DFT results

In2Ga2SSe3 [R3m] by r2SCAN+D3(BJ) -> length of lattice vector a 3.836 Å, c lattice constant 49.19 Å, mass per unit volume 5.070 g/cm³, average nearest-neighbour interatomic distance 2.525 Å
BaRuAs [P4/nmm], -1% biaxial strain in the (001) plane by PET-OMat-S (machine-learned potential) (remark: without LO-TO splitting) -> top zone-centre optical mode 260 1/cm
KRb2TlCl6 (potassium rubidium thallium chloride) [R-3] by r2SCAN+SOC -> calculated bandgap energy 2.96 eV
Mg2Pb4TeSSe4 [C2/m] by PET-MAD-S 1.6 (machine-learned potential) -> formation enthalpy -0.86 eV per atom